DFT results

Crystal, Symmetry, Theory, Result, experiment
Sm2O3, No. 206, r2SCAN meta-GGA, high-frequency edge of the phonon DOS 582 1/cm; highest long-wavelength LO phonon frequency ω_LO 582 1/cm; mean vibrational frequency 291 1/cm; θ_D (from mean phonon frequency) 558 K; largest frequency gap in the phonon band structure 33 1/cm; ZPE 54.1 meV per atom, Sm2O3 (phase not stated): Debye temperature 426 K
DyPt3B, No. 99, r2SCAN meta-GGA, high-frequency edge of the phonon DOS 635 1/cm; mean vibrational frequency 185 1/cm; θ_D (from mean phonon frequency) 354 K; largest frequency gap in the phonon band structure 182 1/cm; ZPE 34.3 meV per atom; specific heat c_v at 298 K 0.149 kJ/(kg K), -